| Compound | Case | Functional | Spin density integrated over the atom's Voronoi cell [electrons] | Atomic s spin population ρ_s (PAW sphere) [electrons] | p contribution to the site's PAW-sphere spin magnetisation [electrons] | Integrated d spin density inside the atomic PAW sphere [electrons] |
|---|---|---|---|---|---|---|
| c-silicon | Cr interstitial, charge +1, spin 5/2, about Td symmetry, nucleus: Si with 4 Si at 2.33 to 2.35 Å, 4.8 Å from the atom with the most spin, mean of 4 alike | HSE06 | 0.009 | 0.002 | -0.001 | 0.002 |